When GaSe₂ (P1) (+2.4% strain applied along the [100] axis) is calculated with M08-HX, the calculated band-gap energy is 4.0 eV.